Calculated properties

When an O atom (bonded to 1 In, 1 Ga and 1 Zn; 3.00 Å from the defect) at interstitial H (charge +1; as a hydroxyl; nearest metals In at 2.5 Å, Zn at 2.5 Å, Zn at 2.7 Å, Zn at 2.7 Å and In at 2.7 Å) in non-crystalline InGaZnO$_4$ formed by cooling at 270 kelvin per picosecond is calculated with DFT (r2SCAN) (remark: such values missed their lab check; a learned potential made the glass), the NQCC C_Q for ¹⁷O is 5.13 MHz and the asymmetry η$_Q$ of the quadrupole coupling tensor is 0.41.